Simulation summary

GeNb3Se3 (P63/m) was studied in DFT (PBEsol), where its density equals 6.53 g/cm^3 and its D(EF) equals 0.37 per eV per atom.

Pt4Cd2Si (P4/mmm) was studied in r2SCAN meta-GGA, where its electrical resistivity of a square nanowire 8 nm wide at room temperature (r2SCAN) equals 14.2 uOhm cm.